According to PBE+D3(BJ), rhombohedral Cu3TeS3Cl in #160 (+0.8% biaxial strain in the (0001) plane) has a calculated energy band gap of 0.6 eV.
According to GW (G0W0 from PBE), rhombohedral GaNaF4 in #166 has a calculated direct gap Eg,dir of 8.806 eV.
According to HSE06@PBE, orthorhombic ordered Mg0.25Cd0.25Zn0.5O in #38 has a calculated direct gap Eg,dir of 2.235 eV.
At the PBE level, orthorhombic ordered K0.75Rb0.25F in #65 shows an E_f of -2.7 eV/atom.
At the HSE06@PBE level, rhombohedral ordered In0.5GaAl0.5O3 in #146 shows a calculated energy band gap of 4.0 eV.
At the rSCAN level, trigonal CrW7N8 in #156 shows a volume of 10 Å³ per atom.
According to PBE, hexagonal Rh9VNb2 in #194 has a maximum site-projected spin moment of 0.000 Bohr magnetons.
According to r2SCAN+D3(BJ), hexagonal AlB3N4 in #187 (at 4 GPa) has a volume of 10 Å³ per atom.